{"formula": "(010)-oriented As2In2ORb2 surface", "sg": "C2/m", "case": "t_film = 4.3 Å", "xc": "DFT-HSE06", "mean nearest-neighbour (NN) spacing [angstrom]": 2.434, "z_max − z_min of the slab's atomic positions [angstrom]": 3.932, "shortest interatomic distance [angstrom]": 2.058}
{"formula": "LaRh2P2", "sg": "P4/nmm", "case": "(100) surface, 12.5 Å film", "xc": "DFT-r2SCAN", "mean nearest-neighbour (NN) spacing [angstrom]": 2.467, "z_max − z_min of the slab's atomic positions [angstrom]": 11.10, "shortest interatomic distance [angstrom]": 2.274}